First-principles data

[In(C5H7O2)(H2O)4]²⁺ in aqueous solution, octahedral, singlet, ligand bound by 2 carbonyl O; ligand, in any protonation state: acetylacetonate by B3LYP-D4/C-PCM with no outer waters (remark: a structure keeps a stray imaginary mode) → bond length from In to the ligand's carbonyl O 2.120 Å, shortest In–OH2 bond length 2.211 Å, longest In–O(H2O) bond 2.235 Å